Calculated properties

O-site N paired with a Zn vacancy in zinc monoxide (charge 0, spin 1/2, about C1 symmetry, nucleus: Zn with 3 O at 1.96 to 2.02 Å and 1 N at 1.99 Å, 1.99 Å from the atom with the most spin) was studied in HSE06 (remark: this charge is never the stable one; the sign means little, as η is near 1), where its zinc-67 nuclear quadrupole coupling constant (NQCC) equals -18.0 MHz and its EFG asymmetry parameter η equals 0.95.